DFT results

Task: estimate the DFT-PBEsol result for tetragonal TiHfCa2O6 (space group P4/mcc).
Answer: total-energy difference E − E(ordered I4/m) 12.14 meV/atom